Simulation summary

[r2SCAN+rVV10 with HSE06 band edges] SmNaSe2 in R-3m, point defect Mg_Na (remark: 4f levels left out): charge-state transition level (1+/0) referenced to the VBM = 2.50 eV, charge-state transition level (1+/0) under the CBM = 0.04 eV
[r2SCAN+rVV10 with HSE06 band edges] HgCd3Se4 in P-43m, Hg on Cd's site, in the growth that favours it most: charge-state +2 formation energy (EF at the VB maximum) = 0.50 eV, charge-state 0 formation energy (EF at the VB maximum) = 0.06 eV
[r2SCAN] Ba2InTaO6 in Fm-3m, neutral Ta vacancy, Ta-rich: E_f = 17.20 eV
[r2SCAN with HSE06 band edges] Ca4Al6O13 in I-43m, O vacancy, site 2a at 0 0 0, in the growth that favours it most (remark: further charges may be stable): charge-state +2 formation energy (EF at the VB maximum) = -4.86 eV, charge-state +1 formation energy (EF at the VB maximum) = -3.17 eV, charge-state 0 formation energy (EF at the VB maximum) = 0.63 eV